Crystal	Space group	System	Functional	Remark	Result	experiment
WGeSi	P4/nmm	(100) surface, 9.8 Å film	PBEsol	-	near-Fermi-level density of states (DOS, window half-width ≈ 0.2 eV) 0.554 states/eV per atom	-
γ-CuTi-type ZrAg	-	(001) face, film thickness 13.1 Å	r2SCAN	-	near-Fermi-level density of states (DOS, window half-width ≈ 0.2 eV) 0.968 states/eV per atom	-
HfZrSe3Te	Pm	sheet, 2 layers	LDA	doubtful	near-Fermi-level density of states (DOS, window half-width ≈ 0.2 eV) 0.135 states/eV per atom	-
hexagonal MoB2	P63/mmc	-	PBEsol	-	near-Fermi-level density of states (DOS, window half-width ≈ 0.2 eV) 0.207 states/eV per atom; G_VRH 226.4 GPa; polycrystalline Young's modulus (Hill) 542.3 GPa; c11 521.5 GPa; c12 203.0 GPa; c13 96.39 GPa	MoB2 (phase not stated): Young's modulus = 569 GPa
NiAuSn8	C222	(010) surface, 11.6 Å film	PBE	doubtful	near-Fermi-level density of states (DOS, window half-width ≈ 0.2 eV) 0.476 states/eV per atom	-
monoclinic W5Mo2	C2/m	(001) face, film thickness 10.5 Å	optB88-vdW	-	near-Fermi-level density of states (DOS, window half-width ≈ 0.2 eV) 0.817 states/eV per atom	-
AuCu3Sn4	P-3m1	(10-10) surface, 11.0 Å film	PBE+D3(BJ)	-	near-Fermi-level density of states (DOS, window half-width ≈ 0.2 eV) 0.471 states/eV per atom	-
β-brass (CuZn)	Pm-3m	(110) face, film thickness 6.2 Å	PBE	-	near-Fermi-level density of states (DOS, window half-width ≈ 0.2 eV) 0.360 states/eV per atom	-
orthorhombic HfWCo2Si2	Pmc21	(010) face, film thickness 21.2 Å	PBE	-	near-Fermi-level density of states (DOS, window half-width ≈ 0.2 eV) 0.583 states/eV per atom	-
HfZrZn	-	film with its surfaces parallel to the (110) planes, around 9 Å in thickness	PBE	-	near-Fermi-level density of states (DOS, window half-width ≈ 0.2 eV) 1.043 states/eV per atom	-
orthorhombic MnP	Pnma	(001) surface, 11.7 Å film	PBE	-	near-Fermi-level density of states (DOS, window half-width ≈ 0.2 eV) 0.552 states/eV per atom; spin polarisation in the vicinity of the Fermi level -36.29 %; largest local spin magnetic moment μ_spin 2.268 μ_B	-
orthorhombic MnCoB4	Pmm2	(110) face, film thickness 9.4 Å	PBEsol	doubtful	near-Fermi-level density of states (DOS, window half-width ≈ 0.2 eV) 0.391 states/eV per atom	-